- orthorhombic Cu4LuSr2O8 (space group Cmmm): DFT (r2SCAN) average volume per atom 12.5 Å^3/atom
- monoclinic ZrAgCsS3 (space group P2_1/m), elements: metals: r2SCAN+rVV10 formation energy of the most stable exchange antisite pair 1.54 eV
- hexagonal ordered Mg0.75Zn0.25O (space group P6_3/mmc): hybrid DFT (HSE06) calculated energy band gap 3.90 eV
- monoclinic Pt5Ni7 (space group P2): DFT (r2SCAN) maximum local magnetic moment 0.99 μB, saturation magnetization 0.56 T, magnitude of the spin polarization at the Fermi level 63 %, ferromagnetic stabilization energy relative to the lowest competing magnetic order 40 meV per magnetic atom
- rhombohedral Bi3Sn6Cu7 (space group R-3m): DFT (r2SCAN) shear modulus 30 GPa, tensile modulus 81 GPa
- monoclinic AlGaS3 (space group Cc): hybrid DFT (HSE06) calculated energy band gap 3.40 eV
- monoclinic TiCoNaO4 (space group P2_1/m), (20-1)-oriented surface, without spin polarization: DFT (r2SCAN) surface formation energy 1.16 J/m2
- monoclinic PbB2O4 (space group P2_1/c): DFT (r2SCAN) heat of formation -2.25 eV atom⁻¹; vs experiment: PbB2O4 (phase not stated): formation enthalpy = -372 kcal/mol (298 K)